{"formula": "Hf₂O", "sg": "P3̄m1", "xc": "PET-OMAD-S (machine-learned potential)", "VRH shear modulus G [GPa]": 88.43, "Hill Young's modulus EH [GPa]": 225.3, "elastic stiffness coefficient c11 [GPa]": 283.2, "elastic stiffness coefficient c12 [GPa]": 92.04, "elastic stiffness coefficient c13 [GPa]": 118.9, "elastic stiffness coefficient c33 [GPa]": 267.2}
{"formula": "ordered Sr₀.₅Ca₀.₅S₂", "sg": "C2/m", "xc": "MACE-MPA-0 (machine-learned potential)", "VRH shear modulus G [GPa]": 14.09, "Hill Young's modulus EH [GPa]": 37.82, "Poisson's ratio (Voigt–Reuss–Hill average)": 0.343, "longitudinal sound velocity vl (polycrystalline) [km s⁻¹]": 4.603, "speed of sound (shear waves, polycrystal) [km s⁻¹]": 2.252, "elastic-constant Debye temperature TD [K]": 255.8}
{"formula": "CaIrCoSi2", "sg": "C2", "xc": "MACE-MPA-0 (machine-learned potential)", "VRH shear modulus G [GPa]": 63.44, "Hill Young's modulus EH [GPa]": 160.9, "ω_max(Γ) of the simulation cell [cm-1]": 373.8, "total energy with respect to the I4̄m2-ordered phase [meV atom⁻¹]": 4.620, "Poisson's ratio (Voigt–Reuss–Hill average)": 0.268, "longitudinal sound velocity vl (polycrystalline) [km s⁻¹]": 5.272}
{"formula": "Ta₂P₂SO", "sg": "P1̄", "xc": "MACE-MPA-0 (machine-learned potential)", "VRH shear modulus G [GPa]": 45.77, "Hill Young's modulus EH [GPa]": 123.4, "Poisson's ratio (Voigt–Reuss–Hill average)": 0.348, "longitudinal sound velocity vl (polycrystalline) [km s⁻¹]": 4.807, "speed of sound (shear waves, polycrystal) [km s⁻¹]": 2.320, "elastic-constant Debye temperature TD [K]": 312.3}
{"formula": "Ti2Mo5", "sg": "C2/m", "xc": "PET-OMAD-S (machine-learned potential)", "VRH shear modulus G [GPa]": 68.29, "Hill Young's modulus EH [GPa]": 184.4, "Poisson's ratio (Voigt–Reuss–Hill average)": 0.350, "longitudinal sound velocity vl (polycrystalline) [km s⁻¹]": 5.757, "speed of sound (shear waves, polycrystal) [km s⁻¹]": 2.766, "elastic-constant Debye temperature TD [K]": 373.0}
{"formula": "Mn2IrCo2PtAl2", "sg": "Imma", "xc": "SevenNet-l3i5 (machine-learned potential)", "VRH shear modulus G [GPa]": 46.52, "Hill Young's modulus EH [GPa]": 129.2, "Poisson's ratio (Voigt–Reuss–Hill average)": 0.389, "longitudinal sound velocity vl (polycrystalline) [km s⁻¹]": 4.951, "speed of sound (shear waves, polycrystal) [km s⁻¹]": 2.113, "elastic-constant Debye temperature TD [K]": 299.9}
{"formula": "VMnCoNi", "sg": "Pmmm", "xc": "SevenNet-0 (machine-learned potential)", "remark": "doubtful: it relaxed to a cell whose proportions differ from the given one's by over 8%", "VRH shear modulus G [GPa]": 40.37, "Hill Young's modulus EH [GPa]": 109.6, "Poisson's ratio (Voigt–Reuss–Hill average)": 0.358, "longitudinal sound velocity vl (polycrystalline) [km s⁻¹]": 4.758, "speed of sound (shear waves, polycrystal) [km s⁻¹]": 2.239, "elastic-constant Debye temperature TD [K]": 332.2}
{"formula": "Cd₃Be₂Se₅", "sg": "Imm2", "xc": "r2SCAN", "VRH shear modulus G [GPa]": 24.69, "Hill Young's modulus EH [GPa]": 65.25, "Poisson's ratio (Voigt–Reuss–Hill average)": 0.321, "longitudinal sound velocity vl (polycrystalline) [km s⁻¹]": 4.214, "speed of sound (shear waves, polycrystal) [km s⁻¹]": 2.163}
{"formula": "C₅H₄Br₂OS₂", "sg": "C2/c", "xc": "rVV10", "VRH shear modulus G [GPa]": 8.15, "Hill Young's modulus EH [GPa]": 20.76, "Poisson's ratio (Voigt–Reuss–Hill average)": 0.273}
{"formula": "TiSiC₂", "sg": "P4̄m2", "xc": "PET-MAD-S 1.6 (machine-learned potential)", "VRH shear modulus G [GPa]": 81.89, "Hill Young's modulus EH [GPa]": 214.8, "elastic stiffness coefficient c11 [GPa]": 359.4, "elastic stiffness coefficient c12 [GPa]": 71.15, "elastic stiffness coefficient c13 [GPa]": 142.1, "elastic stiffness coefficient c33 [GPa]": 276.3}
{"formula": "Sc4Pt3Zn", "sg": "P4/mmm", "xc": "MACE-MPA-0 (machine-learned potential)", "VRH shear modulus G [GPa]": 43.14, "Hill Young's modulus EH [GPa]": 114.7, "elastic stiffness coefficient c11 [GPa]": 147.9, "elastic stiffness coefficient c12 [GPa]": 97.14, "elastic stiffness coefficient c13 [GPa]": 90.30, "elastic stiffness coefficient c33 [GPa]": 154.6}
{"formula": "TiAu₆Ag", "sg": "C2/m", "xc": "EAM (force field)", "VRH shear modulus G [GPa]": 27.98, "Hill Young's modulus EH [GPa]": 78.97, "Poisson's ratio (Voigt–Reuss–Hill average)": 0.411, "longitudinal sound velocity vl (polycrystalline) [km s⁻¹]": 3.386, "speed of sound (shear waves, polycrystal) [km s⁻¹]": 1.315, "elastic-constant Debye temperature TD [K]": 172.1}
{"formula": "Mg₃LuTe₄", "sg": "Cmmm", "xc": "PET-OMat-S (machine-learned potential)", "VRH shear modulus G [GPa]": 21.51, "Hill Young's modulus EH [GPa]": 55.16, "Poisson's ratio (Voigt–Reuss–Hill average)": 0.282, "longitudinal sound velocity vl (polycrystalline) [km s⁻¹]": 3.526, "speed of sound (shear waves, polycrystal) [km s⁻¹]": 1.943, "elastic-constant Debye temperature TD [K]": 213.3}
{"formula": "CuAsN₂", "sg": "P1", "xc": "PET-MAD-S 1.6 (machine-learned potential)", "VRH shear modulus G [GPa]": 47.72, "Hill Young's modulus EH [GPa]": 126.1, "ω_max(Γ) of the simulation cell [cm-1]": 981.5, "total energy with respect to the I4̄2d-ordered phase [meV atom⁻¹]": 194.9, "Poisson's ratio (Voigt–Reuss–Hill average)": 0.321, "longitudinal sound velocity vl (polycrystalline) [km s⁻¹]": 5.530}
{"formula": "Zr₂RhNiCu₂In₂", "sg": "P4̄m2", "xc": "PET-OMat-S (machine-learned potential)", "VRH shear modulus G [GPa]": 38.63, "Hill Young's modulus EH [GPa]": 105.5, "elastic stiffness coefficient c11 [GPa]": 197.6, "elastic stiffness coefficient c12 [GPa]": 73.51, "elastic stiffness coefficient c13 [GPa]": 119.8, "elastic stiffness coefficient c33 [GPa]": 155.8}
{"formula": "Lu₂MnIr₄As₃", "sg": "P4̄m2", "xc": "SevenNet-l3i5 (machine-learned potential)", "remark": "not the ground state; doubtful: it relaxed to a cell whose proportions differ from the given one's by over 8%", "VRH shear modulus G [GPa]": 36.80, "Hill Young's modulus EH [GPa]": 102.1, "elastic stiffness coefficient c11 [GPa]": 180.7, "elastic stiffness coefficient c12 [GPa]": 128.3, "elastic stiffness coefficient c13 [GPa]": 122.2, "elastic stiffness coefficient c33 [GPa]": 258.2}
{"formula": "vacancy-ordered double perovskite Cs2TeBr6", "sg": "Fm-3m", "xc": "CHGNet 0.3.0 (machine-learned potential)", "VRH shear modulus G [GPa]": 1.50, "Hill Young's modulus EH [GPa]": 4.22, "elastic stiffness coefficient c11 [GPa]": 9.20, "elastic stiffness coefficient c12 [GPa]": 6.51, "elastic stiffness coefficient c44 [GPa]": 1.62, "Poisson's ratio (Voigt–Reuss–Hill average)": 0.405}
{"formula": "ScTlSe₂", "sg": "R3̄m", "xc": "PBEsol", "VRH shear modulus G [GPa]": 28.89, "Hill Young's modulus EH [GPa]": 72.62, "elastic stiffness coefficient c11 [GPa]": 86.14, "elastic stiffness coefficient c12 [GPa]": 25.23, "elastic stiffness coefficient c13 [GPa]": 33.50}
{"formula": "Sc2MoO6", "sg": "I-42m", "xc": "r2SCAN", "VRH shear modulus G [GPa]": 57.22, "Hill Young's modulus EH [GPa]": 153.2, "elastic stiffness coefficient c11 [GPa]": 199.3, "elastic stiffness coefficient c12 [GPa]": 152.0, "elastic stiffness coefficient c13 [GPa]": 115.2}
{"formula": "Ga₅AsSe₄", "sg": "Immm", "xc": "MACE-MPA-0 (machine-learned potential)", "VRH shear modulus G [GPa]": 30.27, "Hill Young's modulus EH [GPa]": 77.20, "Poisson's ratio (Voigt–Reuss–Hill average)": 0.275, "longitudinal sound velocity vl (polycrystalline) [km s⁻¹]": 4.079, "speed of sound (shear waves, polycrystal) [km s⁻¹]": 2.272, "elastic-constant Debye temperature TD [K]": 273.3}
{"formula": "ordered Cd₀.₂₅Hg₀.₇₅S", "sg": "P4̄3m", "xc": "MACE-MPA-0 (machine-learned potential)", "VRH shear modulus G [GPa]": 15.01, "Hill Young's modulus EH [GPa]": 40.87, "elastic stiffness coefficient c11 [GPa]": 59.14, "elastic stiffness coefficient c12 [GPa]": 44.33, "elastic stiffness coefficient c44 [GPa]": 23.99, "Poisson's ratio (Voigt–Reuss–Hill average)": 0.362}
{"formula": "MnC₄N₆", "sg": "P4₂/mnm", "xc": "PBEsol", "remark": "not the ground state", "VRH shear modulus G [GPa]": 8.49, "Hill Young's modulus EH [GPa]": 23.32, "elastic stiffness coefficient c11 [GPa]": 21.13, "elastic stiffness coefficient c12 [GPa]": 19.17, "elastic stiffness coefficient c13 [GPa]": 37.54, "elastic stiffness coefficient c33 [GPa]": 163.9}
{"formula": "FePd3B4", "sg": "Pmm2", "xc": "MACE-MPA-0 (machine-learned potential)", "VRH shear modulus G [GPa]": 73.24, "Hill Young's modulus EH [GPa]": 197.7, "Poisson's ratio (Voigt–Reuss–Hill average)": 0.350, "longitudinal sound velocity vl (polycrystalline) [km s⁻¹]": 6.015, "speed of sound (shear waves, polycrystal) [km s⁻¹]": 2.892, "elastic-constant Debye temperature TD [K]": 450.6}
{"formula": "Pb5C3Ge2", "sg": "P3m1", "xc": "PET-MAD-S 1.6 (machine-learned potential)", "VRH shear modulus G [GPa]": 24.92, "Hill Young's modulus EH [GPa]": 65.22, "elastic stiffness coefficient c11 [GPa]": 88.56, "elastic stiffness coefficient c12 [GPa]": 37.53, "elastic stiffness coefficient c13 [GPa]": 39.84, "elastic stiffness coefficient c33 [GPa]": 100.0}
{"formula": "TaNb4MoC3", "sg": "Cm", "xc": "SevenNet-0 (machine-learned potential)", "VRH shear modulus G [GPa]": 64.18, "Hill Young's modulus EH [GPa]": 175.9, "Poisson's ratio (Voigt–Reuss–Hill average)": 0.371, "longitudinal sound velocity vl (polycrystalline) [km s⁻¹]": 5.896, "speed of sound (shear waves, polycrystal) [km s⁻¹]": 2.673, "elastic-constant Debye temperature TD [K]": 371.7}
{"formula": "Zr3O", "sg": "P6322", "xc": "SevenNet-0 (machine-learned potential)", "VRH shear modulus G [GPa]": 30.57, "Hill Young's modulus EH [GPa]": 83.37, "elastic stiffness coefficient c11 [GPa]": 133.1, "elastic stiffness coefficient c12 [GPa]": 82.18, "elastic stiffness coefficient c13 [GPa]": 82.86, "elastic stiffness coefficient c33 [GPa]": 159.0}
{"formula": "cubic perovskite BaNbO₃", "sg": "Pm3̄m", "xc": "PET-MAD-S 1.6 (machine-learned potential)", "VRH shear modulus G [GPa]": 94.20, "Hill Young's modulus EH [GPa]": 238.4, "elastic stiffness coefficient c11 [GPa]": 324.7, "elastic stiffness coefficient c12 [GPa]": 91.96, "elastic stiffness coefficient c44 [GPa]": 81.75, "Poisson's ratio (Voigt–Reuss–Hill average)": 0.266}
{"formula": "Mn₄NiIr₃", "sg": "I4/mmm", "xc": "PBEsol", "VRH shear modulus G [GPa]": 71.94, "Hill Young's modulus EH [GPa]": 193.9, "elastic stiffness coefficient c11 [GPa]": 378.1, "elastic stiffness coefficient c12 [GPa]": 75.06, "elastic stiffness coefficient c13 [GPa]": 192.6, "elastic stiffness coefficient c33 [GPa]": 239.1}
{"formula": "Y2Pd3ZnSi4", "sg": "P-4m2", "xc": "MACE-MPA-0 (machine-learned potential)", "VRH shear modulus G [GPa]": 42.05, "Hill Young's modulus EH [GPa]": 113.0, "elastic stiffness coefficient c11 [GPa]": 174.4, "elastic stiffness coefficient c12 [GPa]": 72.98, "elastic stiffness coefficient c13 [GPa]": 105.0, "elastic stiffness coefficient c33 [GPa]": 170.0}
{"formula": "CdSbSe₂Cl", "sg": "C2/m", "case": "in the CdSbS₂Cl lattice", "xc": "MACE-MPA-0 (machine-learned potential)", "VRH shear modulus G [GPa]": 16.05, "Hill Young's modulus EH [GPa]": 42.58, "Poisson's ratio (Voigt–Reuss–Hill average)": 0.326, "longitudinal sound velocity vl (polycrystalline) [km s⁻¹]": 3.336, "speed of sound (shear waves, polycrystal) [km s⁻¹]": 1.694, "elastic-constant Debye temperature TD [K]": 192.3}
{"formula": "Sr₂Pb₄I₁₁Br", "sg": "Pm", "xc": "r2SCAN+rVV10", "VRH shear modulus G [GPa]": 6.65, "Hill Young's modulus EH [GPa]": 17.12, "Poisson's ratio (Voigt–Reuss–Hill average)": 0.288}
{"formula": "Sn3GeSi2", "sg": "C222", "xc": "PET-OMat-S (machine-learned potential)", "VRH shear modulus G [GPa]": 32.69, "Hill Young's modulus EH [GPa]": 79.99, "ω_max(Γ) of the simulation cell [cm-1]": 326.9, "total energy with respect to the I4̄m2-ordered phase [meV atom⁻¹]": -0.116, "Poisson's ratio (Voigt–Reuss–Hill average)": 0.223, "calculated Vickers hardness (empirical relation) [GPa]": 4.936}